Compound & Symmetry & Theory & Result \\
\hline
Zn3WN4 & I-42m & r2SCAN & splitting of the top two valence bands 0.16 eV \\
La3Pt3Ga8 & C2/m & r2SCAN & d_NN(Pt–Ga) 2.54 Å; d_NN(La–Ga) 3.06 Å \\
C4H8F2O6Pb2S2 & C2/c & r²SCAN+rVV10 shifted to the HSE06 gap & absorption threshold for vertical transitions at α = 1 μm⁻¹ 5.92 eV; calculated onset–gap separation (E_onset − E_gap) 0.01 eV; absorption threshold for vertical transitions at α = 10 μm⁻¹ 5.95 eV; optical absorption coefficient for vertical transitions at a wavelength of 589 nm 0.00 per μm; photovoltaic efficiency limit of a 0.5 μm film from direct optical transitions 0.0 % \\
RuIrGaAl & Pmmm & r2SCAN & reflectance dip wavelength 650 nm; dip reflectance 30 % \\